O vacancy with added H near the amorphous SiO2/amorphous InGaZnO4 interface (z = 2.2 Å into amorphous InGaZnO4, with z = 0 at interface 1) was studied in r2SCAN (remark: one site in one model; the passivant doesn't stay bonded at the defect; its depth differs with its charge; this method missed its lab check), where its oxygen-hydrogen bond length, charge state +3 equals 1.001 Å, its ν̃_harm(O-H), charge state +3 equals 3015 cm^-1, its anharmonically corrected O-H stretching frequency, q = +3 equals 2576 cm^-1, its harmonic O-D stretching-mode wavenumber in the +3 charge state equals 2195 cm^-1 and its O-D stretch frequency including anharmonicity, defect charge +3 equals 1971 cm^-1.

Within r2SCAN, substitutional Mg on an Ga site with added H near the amorphous HfO2/amorphous InGa3Zn2O8 interface (z = 2.9 Å into amorphous InGa3Zn2O8, with z = 0 at interface 1) (remark: one site in one model; this method missed its lab check) is found to have an oxygen-hydrogen bond length, charge state 0 of 0.977 Å, a ν̃_harm(O-H), charge state 0 of 3506 cm^-1, an anharmonically corrected O-H stretching frequency, q = 0 of 3285 cm^-1, a harmonic O-D stretching-mode wavenumber in the 0 charge state of 2552 cm^-1 and an O-D stretch frequency including anharmonicity, defect charge 0 of 2435 cm^-1.

Within r²SCAN+rVV10, an O vacancy with added 2 H near the interface of amorphous HfO2 on monolayer WSe2 (2.0 Å into the amorphous HfO2 from interface 1) (remark: one site in one model; this method missed its lab check) is found to have an oxygen-hydrogen bond length, charge state +2 of 0.974 Å, a ν̃_harm(O-H), charge state +2 of 3521 cm^-1, an anharmonically corrected O-H stretching frequency, q = +2 of 3245 cm^-1, a harmonic O-D stretching-mode wavenumber in the +2 charge state of 2563 cm^-1 and an O-D stretch frequency including anharmonicity, defect charge +2 of 2418 cm^-1.

Within r2SCAN, O vacancy with added H near the amorphous Al2O3/amorphous InGaZnO4 interface (z = 6.6 Å into amorphous InGaZnO4, with z = 0 at interface 2) (remark: one site in one model; the passivant doesn't stay bonded at the defect; this method missed its lab check) is found to have an oxygen-hydrogen bond length, charge state +3 of 0.997 Å, a ν̃_harm(O-H), charge state +3 of 3103 cm^-1, an anharmonically corrected O-H stretching frequency, q = +3 of 2756 cm^-1, a harmonic O-D stretching-mode wavenumber in the +3 charge state of 2259 cm^-1 and an O-D stretch frequency including anharmonicity, defect charge +3 of 2077 cm^-1.

Within r2SCAN, substitutional Si on an Zn site with added H near the amorphous HfO2/amorphous InGaZn4O7 interface (z = 2.3 Å into amorphous InGaZn4O7, with z = 0 at interface 1) (remark: one site in one model; this method missed its lab check) is found to have an oxygen-hydrogen bond length, charge state +3 of 0.981 Å, a ν̃_harm(O-H), charge state +3 of 3418 cm^-1, an anharmonically corrected O-H stretching frequency, q = +3 of 3161 cm^-1, a harmonic O-D stretching-mode wavenumber in the +3 charge state of 2489 cm^-1 and an O-D stretch frequency including anharmonicity, defect charge +3 of 2352 cm^-1.

O vacancy with added H near the amorphous Al2O3/amorphous InGa3Zn2O8 interface (z = 2.0 Å into amorphous Al2O3, with z = 0 at interface 1) was studied in r2SCAN (remark: one site in one model; the passivant doesn't stay bonded at the defect; this method missed its lab check), where its oxygen-hydrogen bond length, charge state +3 equals 0.967 Å, its ν̃_harm(O-H), charge state +3 equals 3672 cm^-1, its anharmonically corrected O-H stretching frequency, q = +3 equals 3456 cm^-1, its harmonic O-D stretching-mode wavenumber in the +3 charge state equals 2673 cm^-1 and its O-D stretch frequency including anharmonicity, defect charge +3 equals 2559 cm^-1.

Within r2SCAN, Al on Ga's site with added H near the interface of amorphous HfO2 on amorphous InGaZnO4 (6.4 Å into the amorphous InGaZnO4 from interface 1) (remark: one site in one model; this method missed its lab check) is found to have an oxygen-hydrogen bond length, charge state +1 of 0.978 Å, a ν̃_harm(O-H), charge state +1 of 3437 cm^-1, an anharmonically corrected O-H stretching frequency, q = +1 of 3159 cm^-1, a harmonic O-D stretching-mode wavenumber in the +1 charge state of 2502 cm^-1 and an O-D stretch frequency including anharmonicity, defect charge +1 of 2356 cm^-1.

Within r2SCAN, O vacancy with added H near the amorphous Al2O3/amorphous InGaZn4O7 interface (z = 6.4 Å into amorphous InGaZn4O7, with z = 0 at interface 1) (remark: one site in one model; the passivant doesn't stay bonded at the defect; this method missed its lab check) is found to have an oxygen-hydrogen bond length, charge state +3 of 0.973 Å, a ν̃_harm(O-H), charge state +3 of 3607 cm^-1, an anharmonically corrected O-H stretching frequency, q = +3 of 3405 cm^-1, a harmonic O-D stretching-mode wavenumber in the +3 charge state of 2626 cm^-1 and an O-D stretch frequency including anharmonicity, defect charge +3 of 2519 cm^-1.